First-principles data

PBE gives In2Ga3TiSb6 (Pmm2) a density of states within about 0.4 eV of the Fermi level of 0.292 states/eV per atom, a spin polarisation near the Fermi level of 69.62 % and a largest spin moment on one atom of 1.059 μB.
PBE gives hexagonal Ta5Si3 (P63/mcm) a density of states within about 0.4 eV of the Fermi level of 0.615 states/eV per atom.
r2SCAN gives Ge6 Nb1 Rh6 (P6/mmm) a density of states within about 0.4 eV of the Fermi level of 0.418 states/eV per atom.
PBE+D3(BJ) gives Mo1 Re1 S8 Sn2 (P3m1) (uniaxial strain ∥ [11-20]: +1.2%) a density of states within about 0.4 eV of the Fermi level of 0.220 states/eV per atom, an energy relative to the unstrained cell of 1.042 meV/atom and a uniaxial stress, positive in tension of 1.539 GPa.
PBEsol predicts that Nb1 O8 Ta1 Ti2 (Pmmm) has a density of states within about 0.4 eV of the Fermi level of 0.541 states/eV per atom, a spin polarisation near the Fermi level of 3.43 % and a largest spin moment on one atom of 0.064 μB.
PBEsol gives Ni1 Si8 Ti7 (Pm) ((001) plane strained biaxially by -2.25%, remaining dimensions unchanged) a density of states within about 0.4 eV of the Fermi level of 0.530 states/eV per atom, an energy relative to the unstrained cell of 19.15 meV/atom and a mean in-plane stress, positive in tension of -9.153 GPa.
r2SCAN predicts that Co2 Ni1 Si6 (C2/m) (Immm configuration) has a density of states within about 0.4 eV of the Fermi level of 0.215 states/eV per atom.
r2SCAN predicts that Al2 As3 Ga1 (P-3m1) has a density of states within about 0.4 eV of the Fermi level of 0.368 states/eV per atom.
PBEsol predicts that C2 Mo3 O4 Ti3 (P-3m1) (cell parameters taken from Ti3Mo3C2N4) (remark: doubtful: the average over energy may be far from the value at the Fermi level itself, and can even change the other way) has a density of states within about 0.4 eV of the Fermi level of 0.484 states/eV per atom.
r2SCAN predicts that Hf1 N6 Nb2 Ti3 (P4/mmm) has a density of states within about 0.4 eV of the Fermi level of 0.415 states/eV per atom.
SCAN gives pyrochlore Y2Mo2O7 a density of states within about 0.4 eV of the Fermi level of 0.211 states/eV per atom, a spin polarisation near the Fermi level of 99.94 % and a largest spin moment on one atom of 1.754 μB.
PBE+D3(BJ) gives Mo1 Se2 Te2 W1 (P21/m) (-0.8% equibiaxial strain in (001)) a density of states within about 0.4 eV of the Fermi level of 0.305 states/eV per atom, an energy relative to the unstrained cell of 1.584 meV/atom and a mean in-plane stress, positive in tension of -1.383 GPa.
PBE gives Ba3HfPb2O9 (P4/mmm) (remark: doubtful) a density of states within about 0.4 eV of the Fermi level of 0.042 states/eV per atom.
WC predicts that ordered Hf0.25Ti0.75Si (P21/m) has a density of states within about 0.4 eV of the Fermi level of 0.395 states/eV per atom.
optB88-vdW predicts that ordered WSe0.75Te1.25 (Pm) (+1% equibiaxial strain in (001)) has a density of states within about 0.4 eV of the Fermi level of 0.272 states/eV per atom, an energy relative to the unstrained cell of 2.822 meV/atom and a mean in-plane stress, positive in tension of 1.689 GPa.
PBE predicts that C1 Si1 Zr4 (Imma) has a density of states within about 0.4 eV of the Fermi level of 0.650 states/eV per atom.
LDA gives Re2WTiTe8 (Pm) (at 0.5 GPa) a density of states within about 0.4 eV of the Fermi level of 0.455 states/eV per atom.
PBEsol gives Zn3Al2Ge3N8 (Cmm2) (+2.25% biaxial strain in the (001) plane, other dimensions held) a density of states within about 0.4 eV of the Fermi level of 0.027 states/eV per atom, an energy relative to the unstrained cell of 13.10 meV/atom and a mean in-plane stress, positive in tension of 8.459 GPa.
PBEsol gives As3 Ga2 In4 Sb3 (Amm2) (at p = 4.5 GPa) a density of states within about 0.4 eV of the Fermi level of 0.312 states/eV per atom.
TPSS predicts that MoNb5CN5 (P3m1) (at 8 GPa) has a density of states within about 0.4 eV of the Fermi level of 0.478 states/eV per atom.
PBEsol gives skutterudite LaRu4P12 (-1.6% equibiaxial strain in (111)) a density of states within about 0.4 eV of the Fermi level of 0.197 states/eV per atom, an energy relative to the unstrained cell of 9.071 meV/atom and a mean in-plane stress, positive in tension of -6.037 GPa.
PBE predicts that Cd2 Ti1 (P63/mmc) (cell parameters taken from TiZn2) (remark: doubtful) has a density of states within about 0.4 eV of the Fermi level of 0.689 states/eV per atom and a largest spin moment on one atom of 0.796 μB.
r2SCAN predicts that Al6 Co1 Ni1 Ru1 (P-3m1) (+2% equibiaxial strain in (0001)) has a density of states within about 0.4 eV of the Fermi level of 0.506 states/eV per atom.
PBEsol gives Co6ZrSiGe5 (P6mm) a density of states within about 0.4 eV of the Fermi level of 0.699 states/eV per atom.